DFT-r2SCAN gives the magnesium palladium selenide MgPd₇Se₂ [I4/mmm] an electrons per atom (filled shells, Pd 4d) of 9.3, a band centre from the Fermi level (filled shells, Pd 4d) of -2.83 eV, an electrons per atom (filled shells, Se 4p) of 4.3 and a band centre from the Fermi level (filled shells, Se 4p) of -5.47 eV.
DFT-r2SCAN predicts that the bismuth magnesium tantalum oxide BiMgTaO₅ [Pbca] has a hole mass (along b) of 1.6 m_e, a hole mass (along a) of 2.2 m_e and a hole mass (along c) of 3.8 m_e.
DFT-r2SCAN predicts that Al₃Cu₂CoZrSc₂ [Amm2] has a volume of 16.3 Å³/atom.
DFT-r2SCAN predicts that Y₃Mg₂Zn intermetallic [P4/mmm] has a resistivity times mean free path along worst axis of 22.3 ×10⁻¹⁶ Ω m² and a spin polarisation of current of 17 %.
DFT-HSE06 gives YBaBO₄ [P2₁/m] a calculated least direct gap of 6.28 eV and a calculated band gap with spin-orbit coupling of 6.21 eV.
r2SCAN+rVV10 gives In₄SbS₈ [Cm] a net magnetic moment of 0.08 μB/atom.
DFT-r2SCAN predicts that KF₆H [C2/m] has an electron mass (along a) of 2.1 m_e, an electron mass (along b) of 8.9 m_e and an electron mass (normal to the ab plane) of 33 m_e.
DFT-r2SCAN gives Sc₂HfCo intermetallic [Pnma] a quadrupole coupling size (Hf) of 1175 MHz, a highest NQR line (Hf) of 250 MHz, a field gradient Vzz (Co) of -7.45 ×10²¹ V/m², a field gradient's asymmetry (Co) of 0.98, a quadrupole coupling size (Co) of 75.7 MHz and a highest NQR line (Co) of 14.5 MHz.
DFT-r2SCAN gives the chromium rhodium telluride Cr₂RhTe₄ [Fdd2] an electrons per atom (filled shells, Cr 3d) of 4.9, a band centre from the Fermi level (filled shells, Cr 3d) of -2.37 eV, an electrons per atom (filled shells, Rh 4d) of 8.4, a band centre from the Fermi level (filled shells, Rh 4d) of -2.91 eV, an electrons per atom (filled shells, Te 5s) of 1.8 and a band centre from the Fermi level (filled shells, Te 5s) of -11.87 eV.
DFT-r2SCAN predicts that the strontium cobalt copper phosphide Sr₂CoCuP₂ [P-6m2] has a mean Bader charge (Sr) of 1.40 e, a mean Bader charge (Co) of 0.01 e, a mean Bader charge (Cu) of -0.07 e and a mean Bader charge (P) of -1.37 e.
DFT-r2SCAN gives TiNi₉Sn₂ intermetallic [P4/mmm] an interband ε2 (0.5 eV) of 39, an interband ε2 (0.75 eV) of 65, an interband ε2 (1 eV) of 68, an interband ε2 (1.25 eV) of 65, an interband ε2 (1.5 eV) of 50 and an interband ε2 (2 eV) of 25.
r2SCAN+rVV10 gives NaTl2SbBr6 [P21/c] a nearest neighbours (Sb–Br) of 2.80 Å, a nearest neighbours (Na–Br) of 2.88 Å and a nearest neighbours (Tl–Br) of 3.27 Å.
DFT-r2SCAN gives LaCa₂SbO₆ [R-3] a bulk modulus of 128 GPa.
DFT-r2SCAN gives Nb₃CTe₃ [P2₁/m] a permittivity at 633 nm (ε1) of 4.9 and a permittivity at 633 nm (ε2) of 16.
r2SCAN+U gives the lithium thallium vanadium chloride LiTl₃V₂Cl₉ [C2/m] a mean electron effective mass of 21.00 m_e.
r2SCAN+U gives the manganese zirconium fluoride MnZrF₆ [R-3] an electron density of states mass of 35 m_e, an effective density of conduction states at 300 K of 5.2e+21 per cm³, a distance to the next conduction band of its spin of 0.00 eV, a hole mass of 24 m_e, a hole density of states mass of 23 m_e and an effective density of valence states at 300 K of 2.7e+21 per cm³.
DFT-r2SCAN predicts that Sc₄CuAu₂Ga intermetallic [R-3m] has a states at Fermi level with spin-orbit coupling of 0.61 per eV per atom.
DFT-r2SCAN predicts that RhSe₃O₉ [Cc] has a site moments (Rh) of 0.48 μB.
DFT-r2SCAN predicts that Sr₄Ag₃In intermetallic [Pmm2] has an electrons per atom (filled shells, Ag 4d) of 9.9, a band centre from the Fermi level (filled shells, Ag 4d) of -4.99 eV, an electrons per atom (filled shells, In 5s) of 1.7, a band centre from the Fermi level (filled shells, In 5s) of -5.30 eV, an electrons per atom (filled shells, In 5p) of 3.1 and a band centre from the Fermi level (filled shells, In 5p) of -1.30 eV.
DFT-r2SCAN predicts that alpha-Ce [Fm-3m] has a states at the Fermi level per eV per atom of its element (Ce 5d) of 0.40 and a states at the Fermi level per eV per atom of its element (Ce 4f) of 1.01.
r2SCAN+rVV10 shifted to the HSE06 gap predicts that ThK₂Sb₂O₆ [P-3m1] has an onset of direct absorption at 1 per μm of 4.68 eV, a calculated onset above band gap of 0.26 eV, an onset of direct absorption at 10 per μm of 4.70 eV, a direct absorption at 589 nm of 0.00 per μm and an efficiency of an ideal solar cell 0.5 μm thick by direct absorption of 0.0 %.
DFT-r2SCAN gives Chevrel-phase Mo₆TlS₈ a field gradient Vzz (Tl) of -20.1 ×10²¹ V/m², a field gradient's asymmetry (Tl) of 0.00, a field gradient Vzz (Mo) of -2.44 ×10²¹ V/m², a field gradient's asymmetry (Mo) of 0.46, a quadrupole coupling size (Mo) of 1.30 MHz and a highest NQR line (Mo) of 0.375 MHz.
DFT-r2SCAN gives the yttrium platinum silicide YPtSi₃ [P2/m] an interband ε2 (0.5 eV) of 37, an interband ε2 (0.75 eV) of 36, an interband ε2 (1 eV) of 31, an interband ε2 (1.25 eV) of 20, an interband ε2 (1.5 eV) of 16 and an interband ε2 (2 eV) of 16.
DFT-r2SCAN gives Mg₄Pd₂Au₃ intermetallic [C2/m] a unscreened plasma energy of free electrons of 6.49 eV, a least unscreened plasma energy over polarisations of 6.00 eV, a plasmonic quality −ε1/ε2 at 633 nm of 1.9, a sunlight absorbed by an opaque piece of 24 %, a daylight through a 10 nm film of 44 % and a width of hyperbolic range of 0.00 eV.